Simulation summary

| formula | symmetry | functional | result |
|---|---|---|---|
| K12BiInSn4O18 | Cm | r2SCAN+rVV10 | K_0 54 GPa |
| Mg₂Fe₂Se₅ | C2, No. 5 | r2SCAN+rVV10 | calculated bandgap energy 0.34 eV |